Simulation summary

DFT (r2SCAN) run on CuAu-I ordered In0.5Ga0.5As, silicon-vacancy pair (Si(In)–V(In)), In and Ga in alternate (001) planes (the real alloy is mostly random), charge -2 (remark: such values missed their lab check, which had only other elements; one k-point can split like atoms by about 0.3 eV) finished: initial-state Ga 2p binding-energy shift from the perfect crystal (mean over 2 atoms 3.4 Å from the defect's centre) = -0.39 eV, initial-state Ga 2p binding-energy shift from the perfect crystal (mean over 2 atoms 3.5 Å from the defect's centre) = -0.42 eV, initial-state In 3d binding-energy shift from the perfect crystal (mean over 2 atoms 4.5 Å from the defect's centre) = -0.53 eV, initial-state Ga 2p binding-energy shift from the perfect crystal (mean over 4 atoms 5.4 Å from the defect's centre) = -0.59 eV, initial-state In 3d binding-energy shift from the perfect crystal (one atom 6.0 Å from the defect's centre) = -0.50 eV